We ran r2SCAN on the AgMnO2(010) surface [C2/m, #12] (8.6 Å thick film) (remark: not the ground state) and found that its surface energy is 1.1 J/m².
When the MgAg3ZnGa(100) surface [P21/m, #11] (22.2 Å thick film) is calculated with PBEsol, the surface energy is 1.1 J/m².
We ran PBEsol on Ir3RhSn2 [Pmn21, #31] and found that its transverse speed of sound in a polycrystal is 2.260 km/s and its elastic Debye temperature is 301.6 K.
We ran rVV10 on Li6AsSb [P-6m2, #187] and found that its hole mass (harmonic mean over directions) is 0.419 m_e.
We ran PBEsol on Br_Na[0] (site 1 of 2) in Na2CdSnBr6 [R3, #146] (30-atom cell, μi = μi(pure element)) and found that its formation energy is 3.3 eV.
When Hg_Al in BiAlO3 [P4mm, #99] (1/8 substitution) is calculated with r2SCAN (remark: doubtful), the substitution energy is 9.2 eV.
When CuIn2PSe2 [I-4m2] is calculated with PBEsol, the volume is 25 Å³ per atom.
When As substituting for S (site 3 of 4) in Pb7SnS8 [P4/mmm] (1 in 16) is calculated with r²SCAN+rVV10 (remark: doubtful), the substitution energy is 1.8 eV.